At the HSE06 on r2SCAN geometries level, an O atom (bonded to 1 Ga and 2 Zn; 3.84 Å from the defect) at interstitial H (charge +1; as a hydroxyl; nearest metals Ga at 2.4 Å, Ga at 2.6 Å, Zn at 2.7 Å, Zn at 2.9 Å and In at 3.2 Å) in low-density a-InGaZnO4 (ρ = 4.75 g/cm³) (remark: such values missed their lab check; a learned potential made the glass) shows a NQCC C_Q for ¹⁷O of 4.00 MHz.